At the scalar-relativistic MP2 level, the Ru–Pb pair (neutral atoms, isolated) (lowest electronic state found, spin-unrestricted) (remark: unlike r2SCAN's) shows a number of unpaired electrons (n_α − n_β) at r = 2.4 Å of 4.
At the scalar-relativistic Hartree-Fock level, an isolated system of two neutral technetium atoms (lowest electronic state found, spin-unrestricted) (remark: unlike r2SCAN's) shows a number of unpaired electrons (n_α − n_β) at r = 1.8 Å of 0.00.
According to scalar-relativistic Hartree-Fock, the N–Ga pair (neutral atoms, isolated) (lowest electronic state found, spin-unrestricted) (remark: unlike r2SCAN's) has a number of unpaired electrons (n_α − n_β) at r = 1.4 Å of 2.
At the scalar-relativistic Hartree-Fock level, the F–Ru pair (neutral atoms, isolated) (lowest electronic state found, spin-unrestricted) (remark: unlike r2SCAN's) shows a number of unpaired electrons (n_α − n_β) at r = 0.6 Å of 3, a number of unpaired electrons (n_α − n_β) at r = 0.7 Å of 3, a number of unpaired electrons (n_α − n_β) at r = 0.8 Å of 3, a number of unpaired electrons (n_α − n_β) at r = 0.9 Å of 3, a number of unpaired electrons (n_α − n_β) at r = 1 Å of 3 and a number of unpaired electrons (n_α − n_β) at r = 1.1 Å of 3.
According to scalar-relativistic Hartree-Fock, the Zn–Ir pair (neutral atoms, isolated) (lowest electronic state found, spin-unrestricted) (remark: unlike r2SCAN's) has a number of unpaired electrons (n_α − n_β) at r = 1.6 Å of 3 and a number of unpaired electrons (n_α − n_β) at r = 1.8 Å of 3.
According to scalar-relativistic r2SCAN, the Be–Ta pair (neutral atoms, isolated) (lowest electronic state found, spin-unrestricted) has a number of unpaired electrons (n_α − n_β) at r = 0.15 Å of 3, a number of unpaired electrons (n_α − n_β) at r = 0.2 Å of 3, a number of unpaired electrons (n_α − n_β) at r = 0.25 Å of 3, a number of unpaired electrons (n_α − n_β) at r = 0.3 Å of 3, a number of unpaired electrons (n_α − n_β) at r = 0.35 Å of 1 and a number of unpaired electrons (n_α − n_β) at r = 0.4 Å of 1.
At the scalar-relativistic r2SCAN level, the Cd–Ta pair (neutral atoms, isolated) (lowest electronic state found, spin-unrestricted) shows a number of unpaired electrons (n_α − n_β) at r = 1.6 Å of 5, a number of unpaired electrons (n_α − n_β) at r = 1.8 Å of 5, a number of unpaired electrons (n_α − n_β) at r = 2 Å of 5, a number of unpaired electrons (n_α − n_β) at r = 2.2 Å of 5, a number of unpaired electrons (n_α − n_β) at r = 2.4 Å of 5 and a number of unpaired electrons (n_α − n_β) at r = 2.6 Å of 5.
At the scalar-relativistic Hartree-Fock level, an isolated pair of neutral Ni and Kr atoms (lowest electronic state found, spin-unrestricted) (remark: unlike r2SCAN's) shows a number of unpaired electrons (n_α − n_β) at r = 0.4 Å of 4, a number of unpaired electrons (n_α − n_β) at r = 1.5 Å of 2, a number of unpaired electrons (n_α − n_β) at r = 1.6 Å of 2, a number of unpaired electrons (n_α − n_β) at r = 1.8 Å of 2 and a number of unpaired electrons (n_α − n_β) at r = 2 Å of 2.